PBE run on stishovite (SiO2) (P42/mnm) (remark: doubtful) finished: total-energy difference E − E_C2 = 155.2 meV atom⁻¹
PBEsol run on Al2Co6NbHfTa2 (No. 156) finished: calculated band-gap energy = 0.00 eV
rigid-ion Morse (force field) run on SnMg2SiO6 (No. 146) finished: B0 = 163 GPa
r2SCAN run on Sn2CoAu (No. 156) finished: crystallographic density Dx = 10.54 g/cc, mean nearest-neighbour distance = 2.597 Å, lattice parameter along the a axis = 4.106 Å, cell length c = 15.98 Å, average distance from the Co site to its 8 nearest neighbors = 2.605 Å